formula  symmetry  system  method  remark  result
CsRbAuP  P21/m  neutral H interstitial, 32-atom cell  DD-r²SCANH  doubtful  net spin magnetisation per cell 1 Bohr magnetons
LiCa2NTe  P4/mmm, no. 123  neutral vacancy on the lithium sublattice (V_Li), 30-atom simulation cell  PBEsol  doubtful  net spin magnetisation per cell 0.111 Bohr magnetons; maximum site-projected spin moment 0.028 Bohr magnetons